Calculated properties

Q: What does DFT-HSE06 give for the Zr_Hf–C_O center in o-hafnium(IV) oxide (Pca2₁, orthorhombic) (charge -1, spin 1/2, on the O site with 4 Hf at a mean 2.18 Å, about C1 symmetry, nucleus: Hf with 7 O at 2.04 to 2.25 Å, 4.22 Å from the atom with the most spin) (remark: this charge is never the stable one; the electron may be partly the host's own)?
A: The Voronoi spin population of the atom is 0.004 electrons and the integrated d spin density inside the atomic PAW sphere is 0.004 electrons.

Task: estimate the PBEsol on HSE06 geometries result for W on Hf's site next to a vacancy of Zr in HfZrO4 (Pc) (polar orthorhombic phase, Hf and Zr in alternate (001) planes, charge -3, spin 1/2, about C1 symmetry, nucleus: Hf with 7 O at 1.98 to 2.36 Å, 3.74 Å from the atom with the most spin).
Answer: Voronoi spin population of the atom 0.004 electrons

Q: What does DFT-HSE06 give for the Sc_Si–B_Si center in 4H-carborundum (P6₃mc, hexagonal) (4H polytype, charge -1, spin 1/2, on the hexagonal site of Si and the quasi-cubic site of Si, about Cs symmetry, nucleus: Si with 4 C at 1.87 to 1.89 Å, 4.53 Å from the atom with the most spin, mean of 2 alike)?
A: The Voronoi spin population of the atom is 0.009 electrons, the PAW-sphere s spin population of the atom is 0.001 electrons, the integrated p spin density inside the atomic PAW sphere is 0.005 electrons and the integrated d spin density inside the atomic PAW sphere is 0.001 electrons.

Task: estimate the r2SCAN on HSE06 geometries result for F on O's site next to a vacancy of Y in cubic Y2O3 (Ia-3) (charge -1, spin 1/2, on the Y site with 6 O at a mean 2.28 Å, about C1 symmetry, nucleus: Y with 6 O at 2.23 to 2.32 Å, 2.3 Å from the atom with the most spin) (remark: this charge is never the stable one).
Answer: Voronoi spin population of the atom -0.008 electrons

Task: estimate the DD-PBE0 on HSE06 geometries result for the Y_Zr–C_O center in monoclinic zirconium(IV) oxide (P2₁/c, monoclinic) (charge 0, spin 1/2, on the O site with 3 Zr at a mean 2.09 Å, about C1 symmetry, nucleus: Y with 6 O at 2.17 to 2.36 Å and 1 C at 2.87 Å, part of the defect, 2.87 Å from the atom with the most spin).
Answer: Voronoi spin population of the atom 0.002 electrons

Task: estimate the r2SCAN on HSE06 geometries result for Feᵢ in zinc blende gallium monoarsenide (charge +2, spin 2, about C3v symmetry, nucleus: Ga with 4 As at 2.44 to 2.51 Å, 5.12 Å from the atom with the most spin).
Answer: Voronoi spin population of the atom -0.006 electrons

Task: estimate the DD-PBE0 on HSE06 geometries result for the In_Ga–Be_Ga center in beta-gallium sesquioxide (C2/m, monoclinic) (charge +1, spin 1, on the Ga site with 4 O at a mean 1.84 Å and the Ga site with 6 O at a mean 2.00 Å, about C1 symmetry, nucleus: Ga with 4 O at 1.82 to 1.93 Å, 3.2 Å from the atom with the most spin).
Answer: Voronoi spin population of the atom -0.007 electrons

Q: What does PBEsol on HSE06 geometries give for Ca on Al's site next to Cl on O's site in α-Al2O3 (R-3c) (charge +2, spin 1, about C1 symmetry, nucleus: Al with 6 O at 1.80 to 2.11 Å, 5.9 Å from the atom with the most spin)?
A: The Voronoi spin population of the atom is -0.002 electrons.

Task: estimate the PBEsol on HSE06 geometries result for the C_N–B_Si center in sinoite (disilicon dinitride oxide) (charge -1, spin 1/2, about C1 symmetry, nucleus: Si with 1 O at 1.63 Å, 2 N at 1.72 to 1.75 Å and 1 C at 1.81 Å, 1.81 Å from the atom with the most spin).
Answer: Voronoi spin population of the atom 0.027 electrons

Q: What does PBEsol on HSE06 geometries give for the V_O–Si_La center in hexagonal lanthanum sesquioxide (charge +2, spin 1/2, on the O site with 6 La at a mean 2.73 Å, about Cs symmetry, nucleus: La with 7 O at 2.35 to 2.85 Å, 3.81 Å from the atom with the most spin, mean of 2 alike)?
A: The Voronoi spin population of the atom is 0.002 electrons.

Q: What does r2SCAN on HSE06 geometries give for the S_C–B_C center in diamond (carbon) (charge 0, spin 1/2, about Cs symmetry, nucleus: C with 4 C at 1.53 to 1.56 Å, 2.47 Å from the atom with the most spin, mean of 2 alike)?
A: The Voronoi spin population of the atom is 0.021 electrons.

Q: What does PBEsol on HSE06 geometries give for a vacancy of Zr in ZrSiO4 (I41/amd) (charge -1, spin 1/2, about C1 symmetry, nucleus: Si with 4 O at 1.63 Å, 3.47 Å from the atom with the most spin) (remark: this charge is never the stable one; the state is in doubt)?
A: The Voronoi spin population of the atom is 0.000 electrons.